Computed values

Ge5 Sn2 [P-1], neutral point defect V_Sn (next to 2 Ge and 2 Sn), supercell of 28 atoms, under tin-rich conditions; DFT-PBEsol; ΔEf: 1.7 eV